AM05 run on PtAu2Al [I-4m2, tetragonal] finished: electronic DOS in a window of about ±0.2 eV centered on the Fermi energy = 0.290 states/eV per atom, Fermi-surface average of v_F = 8.981 10⁵ m/s
HSE06 run on V2IrRh5 [I4/mmm] finished: polycrystalline longitudinal sound velocity = 6.728 km/s, v_t (polycrystal) = 3.960 km/s, Debye characteristic temperature from elastic data = 551.9 K
ωB97X run on Ag2ZnPbS4 [I-4] finished: V/N = 24.2 Å3/atom
r2SCAN+D3(BJ) run on SrCdNBr [R-3m] (remark: doubtful: it includes the strain energy of another functional's geometry) finished: ΔE_f = -0.96 eV atom⁻¹
r2SCAN+rVV10 run on MnPt8 [I4/mmm, tetragonal], shear strain of +6.75% between the [100] and [001] directions finished: calculated energy band gap = 0.00 eV
HISS run on La3HfSc2Ga6 [Cmmm, orthorhombic] finished: calculated energy band gap = 0.00 eV
PBEsol run on BaAgZnAs2 [I-4m2, tetragonal], fixed BaCuZnAs2 cell finished: electronic DOS in a window of about ±0.2 eV centered on the Fermi energy = 0.342 states/eV per atom, Drude ħω_p (rms average over x, y and z) = 4.104 eV, intraband plasma energy for polarisation parallel to the basal plane = 3.690 eV, free-carrier plasma energy in the c direction = 4.825 eV, ρ_0λ averaged over transport directions = 19.13 10⁻¹⁶ Ω m², (ρλ)_ab = 21.70 10⁻¹⁶ Ω m²
r2SCAN run on BaGa [R-3m, rhombohedral], +1.5% [11-20] uniaxial strain finished: min. optical phonon freq. at Γ (imag. as negative) = 32.61 cm^-1
PBEsol run on Mg2Pb3S5 [R-3m, rhombohedral] finished: ΔE_f = -0.88 eV atom⁻¹
HISS run on Lu2TiNbGe2 [P-4m2, tetragonal] finished: calculated energy band gap = 0.00 eV
r2SCANh run on K2LiGaF6 [Fm-3m, cubic], fixed K2LiAlF6 cell finished: calculated energy band gap = 8.90 eV
PBEsol run on TiCu2Pd [P4/mmm, tetragonal] finished: electronic DOS in a window of about ±0.4 eV centered on the Fermi energy = 1.316 states/eV per atom, spin polarization around the Fermi energy = 18.91 %, max. Γ phonon freq. (computed cell) = 240.1 cm^-1, largest local spin magnetic moment μ_spin = 0.613 μB